We ran rev-vdW-DF2 on the (001) facet of θ-CuAl2, Al-terminated, with adsorbed NH3 (1.46 nm² surface supercell) (remark: not checked against measurements) and found that its mean adsorption energy per adsorbate (negative if bound) (0.7 per nm²) is -0.91 eV, its mean adsorption energy per adsorbate (negative if bound) (2.7 per nm²) is -0.85 eV, its mean adsorption energy per adsorbate (negative if bound) (4.1 per nm²) is -0.75 eV and its mean adsorption energy per adsorbate (negative if bound) (5.5 per nm²) is -0.68 eV. We ran DD-PBE0 on HSE06 geometries on B_{i} in monoclinic hafnium oxide (charge 0, spin 1/2, about C1 symmetry, nucleus: Hf with 7 O at 2.04 to 2.24 Å, 3.22 Å from the atom with the most spin) (remark: this charge is never the stable one) and found that its net spin on the atom (in its Voronoi cell) is 0.011 electrons. When the gas-phase dissociative ionization e⁻ + InBr3(py) → InBr2(py) + Br⁺ + 2 e⁻ (py: pyridine) is calculated with r2SCAN-D4//ωB97X-D3(BJ) (remark: not checked against measurements), the thermochemical threshold energy at 0 K is 15.25 eV. We ran transition-state theory with Eckart tunneling on PW6B95-D3(BJ)//ωB97X-D3(BJ) on the gas-phase conversion of NbCl5 to Nb(SiCl3)Cl4 via silylation by SiHCl3 with release of HCl (remark: not checked against measurements) and found that its log10 of the rate constant in cm³ molecule⁻¹ s⁻¹ (100 °C, high-pressure limit) is -31.8, its log10 of the rate constant in cm³ molecule⁻¹ s⁻¹ (200 °C, high-pressure limit) is -28.3, its log10 of the rate constant in cm³ molecule⁻¹ s⁻¹ (300 °C, high-pressure limit) is -26.0 and its log10 of the rate constant in cm³ molecule⁻¹ s⁻¹ (400 °C, high-pressure limit) is -24.3. We ran harmonic transition-state theory on optB88-vdW//rev-vdW-DF2 on the reaction CHNH2* → NH2* + CH* on Mo(321) (remark: the same calculation in rev-vdW-DF2 missed its lab check on barriers) and found that its log10 of the forward rate constant in s⁻¹ (200 °C) is 7.6, its log10 of the forward rate constant in s⁻¹ (300 °C) is 8.6, its log10 of the forward rate constant in s⁻¹ (400 °C) is 9.3 and its log10 of the backward rate constant in s⁻¹ (300 °C, per site at unit coverages) is -6.9. We ran ωB97M-V//r2SCAN+rVV10 on O2 adsorbed on β-Si3N4(0001) with 6.0 NH2 and 6.0 NH per nm² (coverage 0.67 per nm², intact) (remark: not checked against measurements) and found that its adsorption energy (negative if bound) is -0.12 eV. We ran transition-state theory on ωB97M-V//r2SCAN+rVV10 (no better than guessing on published processes) on the initial uptake of MoOCl4 with no inhibitor on OH-terminated amorphous MoO3 (4.1 groups/nm², a model for natively oxidized Mo) relative to OH-terminated amorphous SiO2 (4.1 groups/nm²) (precursor pressure of 10 Pa) (remark: r2SCAN+rVV10 missed its lab check on sticking probabilities; first steps on ideal surfaces, not a film's selectivity; one patch of a glass that a learned potential made; the limits are for a further step that takes 1 s or no time; the slab has a lower form; this approach missed its lab check on selectivity; uptake on oxidised Mo is rough) and found that its lower limit of log10 of the uptake rate on oxidised Mo over that on SiO2 (250 °C) is -8.8, its lower limit of log10 of the uptake rate on oxidised Mo over that on SiO2 (400 °C) is -9.7, its lower limit of log10 of the uptake rate on oxidised Mo over that on SiO2 (550 °C) is -10.2, its upper limit of log10 of the uptake rate on oxidised Mo over that on SiO2 (250 °C) is -2.7, its upper limit of log10 of the uptake rate on oxidised Mo over that on SiO2 (400 °C) is -2.0 and its upper limit of log10 of the uptake rate on oxidised Mo over that on SiO2 (550 °C) is -1.5. When Sn_P at the (111) CTB in indium phosphide [F-43m] (rotation-type twin, net charge -1, vs. the equivalent bulk site on whichever side of the polar fault is lower in energy) is calculated with r2SCAN (VASP) (remark: not checked against measurements; uncertain by about 0.005 eV from the potential step across the fault), the site energy (1.3 Å from the fault's middle towards the cation face, in hexagonal stacking) is 0.010 eV, the site energy (2.1 Å from the fault's middle towards the anion face, in cubic stacking) is 0.006 eV, the site energy (4.7 Å from the fault's middle towards the cation face, in cubic stacking) is 0.015 eV and the site energy (5.6 Å from the fault's middle towards the anion face, in cubic stacking) is 0.000 eV.